CdTe, (Cl_Te + P_Te) complex, charge 0, atom: Cd with 1 P at 2.47 Å and 2 Te at 2.83 Å, 2.5 Å from the defect
functional: HSE06 ΔSCF on r2SCAN geometries
remark: such values missed their lab check, which had only other elements
core-level Cd 3d binding-energy shift (relative to the perfect crystal): 0.06 eV